Calculated properties

Within DFT (PBE), Vac(Nb)^0 in Nb4CoP (space group P4/mcc, tetragonal) (24 atoms per supercell) is found to have an average outward displacement of the defect's nearest neighbors of -0.017 Å and a maximum host-atom displacement of 0.167 Å.
Within PBE+D3(BJ), Vac(P)^0 in AlBNP (space group P-6m2, hexagonal) (biaxially strained by +1.5% in the (0001) plane (ordered-cell indices), supercell of 48 atoms) is found to have an average outward displacement of the defect's nearest neighbors of -0.226 Å and a maximum host-atom displacement of 0.487 Å.
Within DFT (PBE), Vac(Zr)^0 in cubic perovskite BaZrO3 (40 atoms per supercell) is found to have an average outward displacement of the defect's nearest neighbors of 0.107 Å and a maximum host-atom displacement of 0.133 Å.
Within DFT (PBEsol), Vac(Ce)^0 in Ce2ZrS6 (space group P-3m1, trigonal) (36 atoms per supercell) is found to have an average outward displacement of the defect's nearest neighbors of 0.106 Å and a maximum host-atom displacement of 0.433 Å.
Within r2SCAN meta-GGA, Vac(Al)^0 (next to 8 Al, 2 Ti and 2 W) in Ti3WAl8 (space group Amm2, orthorhombic) (36 atoms per supercell) is found to have an average outward displacement of the defect's nearest neighbors of -0.022 Å and a maximum host-atom displacement of 0.096 Å.
Within DFT (PBEsol), Vac(Cs)^0 in paraelectric CsH2PO4 (32 atoms per supercell) is found to have an average outward displacement of the defect's nearest neighbors of -0.016 Å and a maximum host-atom displacement of 0.231 Å.
Within DFT (PBE), Vac(Zr)^0 in ZrTiAl2Sb2 (space group F222, orthorhombic) (36 atoms per supercell) is found to have an average outward displacement of the defect's nearest neighbors of -0.057 Å and a maximum host-atom displacement of 0.148 Å.
Within DFT (PBEsol), a neutral Al vacancy in zinc-blende AlAs (space group F-43m) (32-atom cell) is found to have an average outward displacement of the defect's nearest neighbors of -0.171 Å and a maximum host-atom displacement of 0.171 Å.
A neutral Si vacancy (site 3 of 4) in SnSi4C5 (space group P3m1) (30-atom cell) was studied in DFT (PBE), where its average outward displacement of the defect's nearest neighbors equals 0.358 Å and its maximum host-atom displacement equals 0.414 Å.
A neutral Sb vacancy in GeBiSbTe4 (space group R3m) (28-atom cell) was studied in rev-vdW-DF2, where its average outward displacement of the defect's nearest neighbors equals -0.030 Å and its maximum host-atom displacement equals 0.243 Å.
A neutral Nb-on-Ti antisite in TiNbAlC (space group P-3m1) (32-atom cell) was studied in DFT (PBEsol), where its average outward displacement of the defect's nearest neighbors equals 0.018 Å and its maximum host-atom displacement equals 0.026 Å.
Vac(Si)^0 (site 7 of 9) in Si9Ge3N16 (space group P1, triclinic) (28 atoms per supercell) was studied in DFT (PBEsol), where its average outward displacement of the defect's nearest neighbors equals 0.125 Å and its maximum host-atom displacement equals 0.292 Å.
Within DFT (PBEsol), Vac(Mg)^0 in MgCd2ZnO4 (space group Amm2, orthorhombic) (32 atoms per supercell) is found to have an average outward displacement of the defect's nearest neighbors of 0.332 Å and a maximum host-atom displacement of 0.382 Å.
Within DFT (PBEsol), Si(C)^0 in CSi5N8 (space group I-4, tetragonal) (56 atoms per supercell) is found to have an average outward displacement of the defect's nearest neighbors of 0.213 Å and a maximum host-atom displacement of 0.215 Å.
Within r2SCAN meta-GGA, Vac(Ag)^0 in LaAgSb2 (space group P4/nmm, tetragonal) (32 atoms per supercell) is found to have an average outward displacement of the defect's nearest neighbors of -0.029 Å and a maximum host-atom displacement of 0.087 Å.
Within DFT (PBE), a neutral Ge-on-Si antisite in GeSiC2 (space group P-4m2) (32-atom cell) is found to have an average outward displacement of the defect's nearest neighbors of 0.076 Å and a maximum host-atom displacement of 0.076 Å.